First-principles data

| crystal | space group | system | theory | remark | semi-local DFT ionization potential (IP) [eV] | χ (semilocal DFT) [eV] |
|---|---|---|---|---|---|---|
| monoclinic tricalcium tungstate (Ca3WO6) | #14 | (001) surface plane | r²SCAN | from the mean of two faces 1.0 eV apart; about 1.6 eV less on a face of like energy | 5.81 | 2.18 |
| rhombohedral ZnNiO3 | #148 | (0001) surface plane, atoms: as cut | r²SCAN+rVV10 | - | 4.46 | 3.22 |
| rhombohedral Hg3(BF4)2F4 | #148 | (0001) surface plane | r²SCAN+rVV10 | about 2.1 eV less on a face of like energy | 10.85 | 8.51 |
| monoclinic Cd4(SH)S3Cl | #11 | (001) surface plane | r²SCAN+rVV10 | - | 6.26 | 4.31 |
| trigonal Cs2PrTe2Br | #164 | (01-12) surface plane, against: GaAs | r²SCAN+rVV10 | 4f levels left out | 4.40 | 2.60 |
| orthorhombic Al4O2(BO4)(BO3) | #36 | (010) surface plane | r²SCAN+rVV10 | - | 8.26 | 2.43 |
| rhombohedral magnesium zirconate (MgZrO3) | #161 | (11-20) surface plane, against: SiC | r²SCAN | - | 7.45 | 2.07 |
| GaO | Pbca | (001) surface | r²SCAN+rVV10 | about 0.5 eV more on a face of like energy | 6.09 | 3.88 |
| K2AlAsS | Pbam | (010) surface, atoms: as cut | r²SCAN+rVV10 | - | 2.91 | 0.64 |
| orthorhombic BeAu2O3(OH)F | #63 | (010) surface plane | r²SCAN+rVV10 | - | 8.41 | 6.62 |
| Mg3WN4 | Pmn21 | (010) surface | r²SCAN+rVV10 | about 1.5 eV less on a face of like energy | 6.33 | 2.64 |
| monoclinic V2Mo2O11 | #5 | (001) surface plane | r²SCAN+rVV10 | - | 8.21 | 6.70 |